Calculated properties

Crystal & Symmetry & Method & Remark & Result \\
\hline
C7H5F2NO2 & P212121 & DFT-HSE06 & - & calculated least direct gap 4.92 eV; calculated band gap with spin-orbit coupling 4.86 eV \\
CrUS4 & P2/m & r²SCAN+rVV10 & - & calculated least direct gap 0.77 eV; calculated band gap with spin-orbit coupling 0.54 eV \\
HgCuAg2Cl6 & P1 & DFT-HSE06 & - & calculated least direct gap 2.16 eV; calculated band gap with spin-orbit coupling 2.02 eV \\
C13H19NO & Cc & DFT-HSE06 & - & calculated least direct gap 5.73 eV; calculated band gap with spin-orbit coupling 5.73 eV \\
barium holmium tantalate (Ba2HoTaO6) & I4/m & DFT-HSE06 & 4f levels left out & calculated least direct gap 5.06 eV; calculated band gap with spin-orbit coupling 4.95 eV; calculated least direct gap with spin-orbit coupling 4.95 eV \\
Zn3LuN3 & P63/mmc & DFT-HSE06 & - & calculated least direct gap 1.70 eV; calculated band gap with spin-orbit coupling 1.69 eV \\
In4S3 & Pnnm & DFT-HSE06 & - & calculated least direct gap 1.05 eV; calculated band gap with spin-orbit coupling 1.03 eV \\
Rb6OSI2 & Fm-3m & DFT-HSE06 & - & calculated least direct gap 1.96 eV; calculated band gap with spin-orbit coupling 1.95 eV; calculated least direct gap with spin-orbit coupling 1.95 eV \\